Computed values

r2SCAN+rVV10 gives the (100) surface of AgSbTe (space group P-1) a surface energy per unit area of 0.36 J m-2. r2SCAN predicts that the (211) surface of lutetium iron phosphide (LuFe₄P₂) (space group P4₂/mnm, No. 136) has a surface energy per unit area of 1.66 J m-2. r2SCAN predicts that the (015) surface of hafnium manganese boride (HfMn₂B₄) (space group Immm, No. 71) has a surface energy per unit area of 2.72 J m-2. r2SCAN gives the (10-17) surface of TiC6 (space group R-3m) a surface energy per unit area of 0.52 J m-2.